r²SCAN+rVV10//rev-vdW-DF2 predicts that the dissociation of an adsorbed C6 chain into CCCC* and C2* on the Ru(10-15) surface (chain-C6: a chain of bare carbon atoms) (remark: not checked against measurements) has a ΔE of reaction with adsorbates at infinite separation of -0.83 eV.
r²SCAN+rVV10//rev-vdW-DF2 predicts that the reaction CH2CHCCH2* + O* → CH2CHCCH* + OH* on the Mo(110) surface (remark: not checked against measurements) has a ΔE of reaction with adsorbates at infinite separation of 0.36 eV.
RPBE//r²SCAN+rVV10 predicts that the reaction O-Hf(NEtMe)3* + H → O-Hf(NEtMe)2* + HNEtMe (ligand's removal by a hydrogen atom; following O-H* + Hf(NEtMe)4 → O-Hf(NEtMe)3* + HNEtMe; the grafted Hf is bonded to one O and one OH of the surface) on hydroxylated α-cristobalite SiO2(101) with 4.9 single silanols per nm² (in-plane supercell area 1.63 nm²) (remark: not checked against measurements) has an energy of the separated products relative to the separated reactants of -0.86 eV.